Simulation summary

Formula & Space group & System & Method & Remark & ΔH$_f$ [eV per atom] \\
\hline
Pt1 Se5 Ta1 & No. 63 & atomically thin sheet, number of layers: 1 & PET-OMat-S (machine-learned potential) & doubtful: it includes the strain energy of another functional's geometry & -0.53 \\
As1 S5 Sc1 Y5 & No. 1 & - & PET-MAD-S 1.6 (machine-learned potential) & - & -2.20 \\
Bi3 Mg2 P1 Sr4 & No. 8 & - & DFT-r2SCAN & - & -1.02 \\
Nb1 Sn2 & No. 140 & - & PET-OMat-S (machine-learned potential) & - & -0.14 \\
TiSiO4 & P-421m & - & DFT-r2SCAN & - & -3.02 \\
Bi5 Sb7 & No. 8 & - & MACE-MPA-0 (machine-learned potential) & - & -0.01 \\
barium disulfide & No. 15 & - & optB88-vdW & - & -1.70 \\
InGaAl4As6 & Cm & - & DFT-r2SCAN & - & -0.55 \\
ZnPSeS2 & C2/m & - & r²SCAN+D4 & - & -0.52 \\
Hf2 Se10 Zr3 & No. 12 & atomically thin sheet, number of layers: 1 & rVV10 & - & -1.19 \\
Ge1 Ru8 Si7 & No. 123 & - & rev-vdW-DF2 & - & -0.45 \\
Al1 As3 Cd3 Ga2 Se3 & No. 8 & - & DFT-HSE06 & - & -0.60 \\
K5 Li1 Sb2 & No. 166 & - & SG4 & doubtful: it includes the strain energy of another functional's geometry & -0.36 \\
NbMoWPt2Si6 & Cm & - & PET-OMAD-S (machine-learned potential) & - & -0.41 \\
tetragonal potassium manganese fluoride & No. 140 & - & DFT-r2SCAN & not the ground state; doubtful: it includes the strain energy of another functional's geometry & -3.02 \\
Hf1 Mg1 Sb4 Sr1 Zr1 & No. 2 & - & DFT-PBEsol & - & -0.56 \\
Ca1 Co1 Ge2 Pd1 & No. 119 & - & PET-OMat-S (machine-learned potential) & - & -0.54 \\
Mo3 V1 & No. 225 & - & DFT-r2SCAN & - & -0.11 \\
Ag2 Br4 Pb1 & No. 12 & - & DFT-r2SCAN & - & -0.80 \\
Al1 As1 Ga2 Sb2 & No. 21 & - & DFT-r2SCAN & - & -0.31 \\
Br1 Cs1 O4 & No. 141 & - & DFT-HSE06 & - & -0.36 \\
Ag5Au3CuSn2 & Cm & - & DFT-r2SCAN & - & 0.03 \\
yttrium fluoroselenide & No. 187 & - & SevenNet-0 (machine-learned potential) & - & -2.81 \\
Ba1 Co1 Si2 & No. 59 & - & SevenNet-0 (machine-learned potential) & - & -0.52 \\